Compound & Symmetry & Theory & Calculated E$_g$ (direct) [eV] \\
\hline
monoclinic Mg1 O6 Sn5 & Cm & HSE06@PBE & 1.884 \\